Simulation summary

We ran PET-MAD-S 1.6 (machine-learned potential) on Sr4Sb2S (I4/mmm, no. 139) and found that its incompressibility is 37 GPa.